Calculated properties

crystal; space group; case; theory; remark; energy of substitution [eV]
Al3CuNiPt; R3m; point defect Sn(Al) (next to 3 Al, 3 Cu, 3 Ni and 1 Pt), 1 in 12; rev-vdW-DF2; doubtful: it includes the strain energy of another functional's geometry; 0.7